Calculated properties

Compound & Case & Theory & Remark & Result \\
\hline
F-terminated α-quartz SiO₂(0001) (9.7 F/nm²) & etch step (*O)2SiF2 + COF2(g) → (*O)SiF3 + *OCOF (COF2 breaking the Si-O back bond), 1.44 nm² cell & HSE06-D3(BJ)//r2SCAN+rVV10 & r2SCAN+rVV10 missed its lab check on barriers & reaction barrier measured from the adsorbed initial state 2.38 eV; energy of the transition state with respect to the infinitely separated reactants 2.17 eV; back-reaction barrier 1.44 eV; overall energy barrier (largest rise from any state to a later one) 2.38 eV \\
2×1-reconstructed Si(001), otherwise H-terminated & reaction SbCl3(g) → SbCl2* + Cl* (dissociative adsorption) at the two atoms of one dimer (bare Si and bare Si), 2.36 nm² cell & r2SCAN+rVV10 & this method missed its lab check on barriers; no saddle was found; the barrier from the intact adsorbed state is unknown & activation barrier relative to the start of the reaction pathway 0.00 eV \\